DFT results

Crystal; Case; Theory; Remark; d_min(Si_ads-Si_surf) [angstrom]; Closest Si(ads)–Ti(surf) contact [angstrom]; Closest H(ads)–Ti(surf) contact [angstrom]; Carbon–hydrogen bond length in the adsorbate [angstrom]; Carbon–silicon bond length in the adsorbate [angstrom]; Maximum Si-H bond length within the adsorbate [angstrom]
SiH2CH3* on Si-terminated C54-TiSi2(111) precovered by I* at 5.9 nm⁻²; lateral cell area: 1.36 nm²; rev-vdW-DF2; "the surface itself rearranges; the layer has a lower arrangement that the search missed"; 2.31; 2.93; 2.00; 1.10; 1.87; 1.57